First-principles data

When Li2Ge2Br3Cl3 (space group R3) is calculated with r2SCAN meta-GGA, the volume is 27.5 Å³/atom. We ran r2SCAN meta-GGA on orthorhombic CuLa5MgPd (space group Amm2) and found that its volume is 29.5 Å³/atom. When orthorhombic BiRhS (space group Pca2_1) is calculated with r2SCAN+D4, the volume is 19.6 Å³/atom. When tetragonal K3O8Ta (space group I-42m) is calculated with r2SCAN meta-GGA, the volume is 15.0 Å³/atom.